## RuIn$_2$ (space group No. 123), neutral In$_{\mathrm{i}}$ defect, 24-atom cell, In-rich
DFT-PBEsol results
defect formation enthalpy ΔH$_f$: 1.56 eV

## MnCoGe (space group No. 157), neutral V$_{\mathrm{Co}}$ defect, 27-atom cell, from the pure elements
DFT-PBEsol results
defect formation enthalpy ΔH$_f$: 0.78 eV

## Ta$_3$Pd$_2$ (space group No. 139), neutral V$_{\mathrm{Ta}}$ defect (next to 2 Pd and 12 Ta), 25-atom cell, Pd-rich
DFT-r2SCAN results
defect formation enthalpy ΔH$_f$: 2.83 eV

## Ag$_4$SnSe$_5$ (space group No. 87), neutral Ag$_{\mathrm{Sn}}$ defect, 40-atom cell, from the pure elements
r2SCAN+SOC results
remark: doubtful: it includes the strain energy of another functional's geometry
defect formation enthalpy ΔH$_f$: 1.25 eV

## Ba$_2$AgO$_6$I (space group No. 148), neutral Ag$_{\mathrm{I}}$ defect, 40-atom cell, from the pure elements
DFT-PBEsol results
remark: doubtful
defect formation enthalpy ΔH$_f$: 4.31 eV

## MgHgZn$_4$S$_6$ (space group No. 156), neutral Hg$_{\mathrm{Zn}}$ defect (site 1 of 4), 36-atom cell, from the pure elements
PET-MAD-S 1.6 (machine-learned potential) results
defect formation enthalpy ΔH$_f$: 1.62 eV

## HfTa$_3$Nb$_2$N$_6$ (space group No. 156), neutral V$_{\mathrm{Nb}}$ defect (site 1 of 2), 48-atom cell, from the pure elements
DFT-PBEsol results
defect formation enthalpy ΔH$_f$: 2.28 eV

## Ti3SiO8 (space group Cm), neutral Ti interstitial, 36-atom cell, from the pure elements
DFT-HSE06 results
remark: doubtful: it includes the strain energy of another functional's geometry
defect formation enthalpy ΔH$_f$: -0.24 eV

## InAl$_3$P$_3$As (space group No. 5), neutral V$_{\mathrm{In}}$ defect, 48-atom cell, from the pure elements
DFT-HSE06 results
remark: doubtful: it includes the strain energy of another functional's geometry
defect formation enthalpy ΔH$_f$: 3.85 eV

## HfSn$_2$S$_6$ (space group No. 164), neutral Li$_{\mathrm{i}}$ defect, 36-atom cell, from the pure elements
r2SCAN+D3(BJ) results
defect formation enthalpy ΔH$_f$: -1.83 eV

## ScMnGe (space group P31m), neutral Sc vacancy, 27-atom cell, from the pure elements
DFT-HSE06 results
remark: doubtful: it includes the strain energy of another functional's geometry
defect formation enthalpy ΔH$_f$: 3.42 eV

## Hf$_2$TiSi$_2$ (space group No. 127), neutral V$_{\mathrm{Si}}$ defect, 30-atom cell, from the pure elements
DFT-r2SCAN results
defect formation enthalpy ΔH$_f$: 3.69 eV

## PtCuAl$_2$ (space group No. 225), neutral Pt$_{\mathrm{Al}}$ defect, 32-atom cell, from the pure elements
TM results
defect formation enthalpy ΔH$_f$: 0.17 eV

## La$_3$Rh$_2$PtSn$_3$ (space group No. 157), neutral Pt$_{\mathrm{Rh}}$ defect, 27-atom cell, from the pure elements
AM05 results
remark: doubtful: it includes the strain energy of another functional's geometry
defect formation enthalpy ΔH$_f$: -0.81 eV

## Ta$_6$NbVC$_4$ (space group No. 156), neutral vanadium antisite on the Nb site, 48-atom cell, from the pure elements
DFT-r2SCAN results
defect formation enthalpy ΔH$_f$: 0.28 eV

## Na$_3$AuIn$_2$ (space group No. 227), neutral V$_{\mathrm{Au}}$ defect, 24-atom cell, from the pure elements
DFT-PBEsol results
defect formation enthalpy ΔH$_f$: 1.49 eV

## MgPb$_2$SnS$_4$ (space group No. 2), neutral V$_{\mathrm{Pb}}$ defect, 32-atom cell, from the pure elements
DFT-HSE06 results
remark: doubtful: it includes the strain energy of another functional's geometry
defect formation enthalpy ΔH$_f$: 1.03 eV

## Fe$_3$Ir (space group No. 166), neutral V$_{\mathrm{Ir}}$ defect, 32-atom cell, Fe-rich
OFR2 results
remark: doubtful: it includes the strain energy of another functional's geometry
defect formation enthalpy ΔH$_f$: 2.33 eV

## ordered Sc$_{3.5}$Ga$_{1.5}$N (space group No. 65), neutral Ga$_{\mathrm{N}}$ defect, 24-atom cell, from the pure elements
DFT-PBEsol results
defect formation enthalpy ΔH$_f$: 6.06 eV

## HCuTlSO$_5$ (space group No. 11), neutral V$_{\mathrm{O}}$ defect (site 1 of 4), 36-atom cell, from the pure elements
DFT-r2SCAN results
remark: doubtful: two programs disagree under PBEsol
defect formation enthalpy ΔH$_f$: 3.55 eV

## TaRu$_3$ (space group No. 12), neutral V$_{\mathrm{Ru}}$ defect (site 3 of 3), 32-atom cell, Ta-rich
DFT-HSE06 results
remark: doubtful: it includes the strain energy of another functional's geometry
defect formation enthalpy ΔH$_f$: 2.73 eV

## ordered Si$_{0.5}$Ge$_{0.5}$ (space group No. 11), neutral V$_{\mathrm{Ge}}$ defect (site 1 of 3), 48-atom cell, Ge-rich
DFT-HSE06 results
remark: doubtful: it includes the strain energy of another functional's geometry
defect formation enthalpy ΔH$_f$: 4.65 eV

## ordered Sn$_{0.125}$Ge$_{0.875}$Se (space group No. 6), neutral V$_{\mathrm{Se}}$ defect (site 5 of 8), 32-atom cell, from the pure elements
DFT-HSE06 results
remark: doubtful: it includes the strain energy of another functional's geometry
defect formation enthalpy ΔH$_f$: 2.30 eV

## Sc$_3$Ag$_3$InSe$_8$ (space group No. 166), neutral Sc$_{\mathrm{i}}$ defect, 30-atom cell, from the pure elements
DFT-PBEsol results
defect formation enthalpy ΔH$_f$: -4.02 eV

## Hf$_2$WIrO$_8$ (space group No. 65), neutral V$_{\mathrm{Hf}}$ defect, 24-atom cell, from the pure elements
AM05 results
remark: doubtful: it includes the strain energy of another functional's geometry
defect formation enthalpy ΔH$_f$: 8.11 eV

## ScTaAl$_4$ (space group No. 216), neutral V$_{\mathrm{Sc}}$ defect, 24-atom cell, from the pure elements
MACE-MPA-0 (machine-learned potential) results
defect formation enthalpy ΔH$_f$: 3.01 eV

## SrCaHf$_2$O$_6$ (space group No. 44), neutral O$_{\mathrm{i}}$ defect, 30-atom cell, from the pure elements
r2SCAN+rVV10 results
defect formation enthalpy ΔH$_f$: 0.76 eV

## Au$_{12}$AgIn$_3$ (space group No. 38), neutral Au$_{\mathrm{In}}$ defect (site 2 of 2), 32-atom cell, from the pure elements
r2SCAN+SOC results
remark: doubtful: it includes the strain energy of another functional's geometry
defect formation enthalpy ΔH$_f$: 0.59 eV

## NbMn$_2$ Laves phase, neutral V$_{\mathrm{Mn}}$ defect (site 2 of 2), 36-atom cell, Nb-rich
PET-OMat-S (machine-learned potential) results
defect formation enthalpy ΔH$_f$: 1.84 eV

## Ba$_3$Hf$_2$MnO$_9$ (space group No. 164), neutral Li$_{\mathrm{i}}$ defect, 30-atom cell, from the pure elements
DFT-HSE06 results
defect formation enthalpy ΔH$_f$: -0.13 eV

## La2Rh4InSn3 (space group P-4m2), neutral Rh interstitial, 30-atom cell, from the pure elements
DFT-PBEsol results
defect formation enthalpy ΔH$_f$: 0.38 eV

## ZnNi$_2$Se$_4$ (space group No. 141), neutral V$_{\mathrm{Zn}}$ defect, 28-atom cell, from the pure elements
DFT-HSE06 results
remark: doubtful: it includes the strain energy of another functional's geometry
defect formation enthalpy ΔH$_f$: 0.95 eV